| formula | symmetry | case | theory | remark | result |
|---|---|---|---|---|---|
| rhombohedral Li2HfTeO6 | R3, no. 146 | phosphorus dopant on an oxygen site (4-fold site), on 1 of 24 sublattice sites | r²SCAN | - | net spin moment of the cell 1 μB; largest spin moment on one atom 0.449 μB |
| Zn3MoN4 | Pmn21 | S substituting for N (site 2 of 3), 1 in 16 | BLYP | - | net spin moment of the cell 1 μB; largest spin moment on one atom 0.582 μB |
| trigonal NaSrLaF6 | P3, no. 143 | oxygen dopant on a fluorine site (next to 8 F, 1 La, 1 Na and 2 Sr), 16.7% O-doped | AM05 | - | net spin moment of the cell 1 μB; largest spin moment on one atom 0.718 μB |
| Na2SnF6 | P-31m | neutral F vacancy, 27-atom cell | MN15-L | - | net spin moment of the cell 1 μB; largest spin moment on one atom 0.523 μB |
| triclinic AgMnInTe3 | P1, no. 1 | neutral silver vacancy, 36 atoms/cell | HSE | doubtful | net spin moment of the cell 0.000 μB; largest spin moment on one atom 4.477 μB |
| orthorhombic Ba2SrCl6 | Immm, no. 71 | lanthanum dopant on a strontium site, on 1 of 4 sublattice sites | r²SCAN | - | net spin moment of the cell 1 μB; largest spin moment on one atom 0.475 μB |
| InSbSe3 | - | Pb substituting for In in a sheet, 14.3% Pb | r²SCAN | - | net spin moment of the cell 0.998 μB; largest spin moment on one atom 0.087 μB |
| Sr2Bi2O5 | Pnma | Si substituting for Bi (site 2 of 2), 1 in 8 | GGA-PBEsol | doubtful | net spin moment of the cell 0.333 μB; largest spin moment on one atom 0.021 μB |
| tetragonal PbSe2 | I4/mcm, no. 140 | vanadium dopant on a lead site, 25% V-doped | r²SCAN+SOC | doubtful: the moment doesn't fit the electron count, so bands are partly filled on this k-mesh | net spin moment of the cell 2.711 μB; largest spin moment on one atom 2.383 μB; largest orbital moment on one atom, in size 0.103 μB |
| post-perovskite MnGeO3 | - | neutral germanium vacancy, 30 atoms/cell | PBEsol+SOC | not the ground state | net spin moment of the cell 25.99 μB; largest spin moment on one atom 4.448 μB; largest orbital moment on one atom, in size 0.007 μB |
| 4H-SiC | - | cadmium dopant on a silicon site (site 2 of 2), on 1 of 16 sublattice sites | GGA-PBEsol | doubtful: the moment doesn't fit the electron count, so bands are partly filled on this k-mesh | net spin moment of the cell 0.623 μB; largest spin moment on one atom 0.073 μB |
| K2PtCl6-type Rb2HfCl6 | - | scandium dopant on a hafnium site, on 1 of 4 sublattice sites | GGA-PBEsol | doubtful | net spin moment of the cell 0.499 μB; largest spin moment on one atom 0.050 μB |
| monoclinic InGaAlN3 | Cc, no. 9 | mercury dopant on an indium site, on 1 of 6 sublattice sites | GGA-PBEsol | - | net spin moment of the cell 0.963 μB; largest spin moment on one atom 0.149 μB |
| hexagonal YGaO3 | P63cm | Fe substituting for Ga, 1 in 6 | r²SCAN | - | net spin moment of the cell 5 μB; largest spin moment on one atom 3.933 μB |
| trigonal Ba3RuFe2O9 | P-3m1, no. 164 | rhenium dopant on an iron site, on 1 of 4 sublattice sites | HSE | doubtful | net spin moment of the cell 19 μB; largest spin moment on one atom 4.192 μB |
| Ti3NbAl2N2 | P3m1 | Mn substituting for Ti (site 1 of 3), 1 in 12 | r²SCAN | doubtful | net spin moment of the cell 2.911 μB |
| In4Al2PAs5 | P3m1 | neutral Al-on-As antisite (site 5 of 5), 36-atom cell | GGA-PBEsol | doubtful | net spin moment of the cell 0.247 μB; largest spin moment on one atom 0.015 μB |
| Cu2FeSiSe4 | Fmm2 | Sb substituting for Si, 1 in 4 | GGA-PBEsol | doubtful | net spin moment of the cell 0.294 μB; largest spin moment on one atom 3.027 μB |
| SnGe3Si6 | Cm | neutral Si vacancy (site 5 of 6), 30-atom cell | GGA-PBEsol | doubtful | net spin moment of the cell 0.204 μB; largest spin moment on one atom 0.030 μB |
| ilmenite-type CdSnO3 | - | silver dopant on a tin site, 12.5% Ag-doped | MVS | - | net spin moment of the cell 0.999 μB; largest spin moment on one atom 0.349 μB |
| tetragonal MnPt14Pd | P4/mmm, no. 123 | neutral platinum vacancy (site 4 of 5), 32 atoms/cell | HISS | doubtful | net spin moment of the cell 24.65 μB |
| orthorhombic BaCu3O4 | Cmmm, no. 65 | lithium dopant on a copper site (site 1 of 2), 16.7% Li-doped | mBEEF | - | net spin moment of the cell 2 μB; largest spin moment on one atom 0.564 μB |
| m-LaNbO4 | - | yttrium dopant on a niobium site, on 1 of 4 sublattice sites | optB86b-vdW | - | net spin moment of the cell 1.999 μB; largest spin moment on one atom 0.443 μB |
| ordered inverse spinel Zn2TiO4 | - | scandium dopant on a titanium site, on 1 of 4 sublattice sites | r²SCAN | - | net spin moment of the cell 1 μB; largest spin moment on one atom 0.123 μB |